Formula	Case	Theory	Remark	Occupied KS level of H measured from the conduction-band minimum, q = -1 [eV]
interstitial H in amorphous In-Ga-Mg oxide (In:Ga:Mg = 1:1:1)	mean over sites	HSE06 (relaxed in HSE06)	a learned potential made the glass; probably too shallow; leaves out levels buried in the valence band, so may be too shallow	-2.47